DFT results

Crystal & Symmetry & Functional & Result \\
\hline
Rb2Pb2Te2Se & C2/m & r2SCAN+rVV10 & occupied Te 5s band centre relative to the VBM -10.66 eV; number of 5p electrons per tellurium atom in filled states 4.7; occupied Te 5p band centre relative to the VBM -2.04 eV; number of 4p electrons per selenium atom in filled states 5.0; occupied Se 4p band centre relative to the VBM -1.75 eV \\
BaCuO$_2$Br & Cmcm, orthorhombic & DFT-r2SCAN & stiffness matrix element C$_{11}$ 96.4 GPa; stiffness matrix element C$_{12}$ 29.7 GPa; stiffness matrix element C$_{13}$ 38.3 GPa; stiffness matrix element C$_{22}$ 40.6 GPa; stiffness matrix element C$_{23}$ 28.3 GPa; stiffness matrix element C$_{33}$ 150 GPa \\
Dy2Ti2O5Se2 & I4/mmm & DFT-r2SCAN & d$_{NN}$(Ti–O) 1.80 angstrom; d$_{NN}$(Dy–O) 2.42 angstrom; d$_{NN}$(Dy–Se) 2.89 angstrom \\
CoNbTe$_2$ (cobalt niobium telluride) & Cmce, orthorhombic & r2SCAN+rVV10 & logarithmic volume derivative of the magnetic moment 1.25; bulk modulus 35.5 GPa \\